r2SCAN gives a (101̄0) slab of trigonal CuPd₂Pt₃ in P3̄m1, no. 164 (7.1 Å film) an E_surf of 1.91 J m⁻².

TASK gives Al_Si (site 4 of 4) in trigonal C₃HfSi₂ in P3m1, no. 156 (25% Al) a theoretical electronic gap between occupied and empty levels of 0.000 eV.

r2SCAN gives the (311) surface of VPt3 in Pm-3m (4.7 Å film) (remark: doubtful) an E_surf of 2.10 J m⁻².

HSE06 gives a sheet of NiS2 an E_vac − E_VBM of 6.29 eV.

r2SCAN gives the (100) surface of CaCoPdGe2 in I-4m2 (6.1 Å film) (remark: doubtful) a largest local magnetic moment (spin contribution) of 1.153 μ_B.

LDA gives N_O (site 1 of 4) in monoclinic CdO₄Sn₃ in P2₁/m, no. 11 (1 in 16) (remark: doubtful: it includes the strain energy of another functional's geometry) an energy of substitution of 3.55 eV.

PBEsol0 gives P_N (next to 3 Ga and 3 In) in trigonal GaIn₂N₆Sc₃ in P3̄m1, no. 164 (1 in 18) a theoretical width of the largest electronic gap close to EF of 2.111 eV and a theoretical electronic gap between occupied and empty levels of 2.111 eV.

r²SCAN+rVV10 predicts that neutral V_Al (next to 12 Ti) in monoclinic Al₃Ti₈ in C2/m, no. 12 (33-atom cell, Al-rich) has an E_f of 3.76 eV.

PBEsol predicts that monoclinic GeN₂Sr in P2₁/c, no. 14 has a Debye temperature from elastic wave velocities of 328.0 K.

HSE06+D3(BJ) gives InSbCl6 in P312 a theoretical width of the largest electronic gap close to EF of 3.752 eV and a theoretical electronic gap between occupied and empty levels of 3.752 eV.

PET-OMat-S (machine-learned potential) gives a (100) slab of monoclinic Au₃Pd₂Sn₂ in C2/m, no. 12 (13.8 Å film) an E_surf of 0.78 J m⁻².

TASK gives monoclinic Cd₂Mg₃S₈Zn₃ in Pm, no. 6 a theoretical width of the largest electronic gap close to EF of 3.514 eV and a theoretical electronic gap between occupied and empty levels of 3.514 eV.

optPBE-vdW gives Zn substituting for Al (next to 4 P) in InAl3P3Sb in R3m (1 in 12) (remark: doubtful: the moment doesn't fit the electron count, so bands are partly filled on this k-mesh) a total spin moment per cell of 0.551 μ_B and a largest local magnetic moment (spin contribution) of 0.054 μ_B.

AM05 gives Ag_Rh (next to 8 Pt and 4 Rh) in monoclinic PdPt₄Rh₃ in C2/m, no. 12 (1 in 12) a density of states within about 0.4 eV of the Fermi energy of 1.568 states/eV per atom.

HSE06 predicts that Sn3Ge6Si14P in P1 (middle pair) (remark: doubtful: it includes the strain energy of another functional's geometry) has a pair interaction energy (negative = attractive) of 0.539 eV.

r²SCAN+D3(BJ) predicts that InGa3S4 in Cm has an orientationally averaged effective hole mass (harmonic average) of 0.431 m₀, a G_Hill of 20.75 GPa, a VRH Young's modulus of 52.61 GPa, a mixing energy relative to GaS and InS in the R3̄m structure of 21.88 meV per atom and a ν (Hill average) of 0.268.

SevenNet-0 (machine-learned potential) predicts that orthorhombic Ba₂Cu₃O₅ in Cmmm, no. 65 has a mean atomic volume of 15.5 Å³/atom.

r2SCAN predicts that a (112̄0) slab of trigonal Mn₂Rh₃Sb in P3̄m1, no. 164 (8.7 Å film) has a density of states within about 0.2 eV of the Fermi energy of 0.490 states/eV per atom, a degree of spin polarisation around EF of 7.74 % and a largest local magnetic moment (spin contribution) of 4.314 μ_B.

MS0 predicts that As substituting for S (site 1 of 2) in HgZnS2 in Pna21 (1 in 16) (remark: doubtful: it includes the strain energy of another functional's geometry) has an energy of substitution of 1.91 eV.

HSE06 predicts that the (100) surface of Ca2Ir2In in P4/mbm (13.7 Å film) has a density of states within about 0.2 eV of the Fermi energy of 0.332 states/eV per atom.

HSE06 predicts that Lu_Sc in tetragonal LaPSc in I4/mmm, no. 139 (1 in 10) has a density of states within about 0.4 eV of the Fermi energy of 0.841 states/eV per atom.

PBEsol gives neutral Caᵢ in tetragonal CaGa₂In₂ in I4/mmm, no. 139 (25-atom cell) a density of states within about 0.4 eV of the Fermi energy of 0.404 states/eV per atom.

r2SCAN predicts that monoclinic Au₃InMg₂Y₃ in Cm, no. 8 has a lattice constant a of 7.652 Å, a lattice parameter b of 13.10 Å and a cell parameter along the c axis of 4.071 Å.

PBEsol predicts that neutral Se_Te (site 6 of 7) in triclinic Ge₇SeSnTe₇ in P1, no. 1 (32-atom cell) has a mean outward relaxation of the nearest neighbours around the defect of -0.076 Å and a greatest distance moved by any host atom of 0.135 Å.

PBEsol predicts that a (110) slab of monoclinic AgBaSbSe₃ in P2₁/m, no. 11 (11.3 Å film) has a CBM depth below vacuum of 3.18 eV.

r2SCAN predicts that the (100) surface of AgIn5Sb in I4mm (4.9 Å film) (remark: doubtful: the cell's symmetry or starting geometry may have kept it from a lower structure) has an E_surf of 0.42 J m⁻².

PBEsol predicts that CaCo2Sn2 in I4/mmm has a density of states within about 0.2 eV of the Fermi energy of 0.609 states/eV per atom.

PBEsol gives Ag_Mg in tetragonal Au₃Ba₂MgZn₄ in P4̄m2, no. 115 (1 in 4) an energy of substitution of 0.08 eV.

CHGNet 0.3.0+D3(BJ) (machine-learned potential) predicts that a two-dimensional (2D) nanosheet of monoclinic F₂I₂O₆Sn in P2₁, no. 4 (1 layer) has a cleavage energy Ecl of 0.31 J m⁻².

HISS predicts that a (101̄0) slab of hexagonal IrMg₃Pt₂Y₃ in P6̄2m, no. 189 (12.6 Å film) has a WF of 3.05 eV.

r²SCAN+D3(BJ)+SOC gives monoclinic C₃Hf₅Sn₂ in C2/m, no. 12 a density of states within about 0.4 eV of the Fermi energy of 0.263 states/eV per atom.

DD-PBE0 predicts that SiN2 in Pa-3 has a theoretical width of the largest electronic gap close to EF of 6.846 eV and a theoretical electronic gap between occupied and empty levels of 6.846 eV.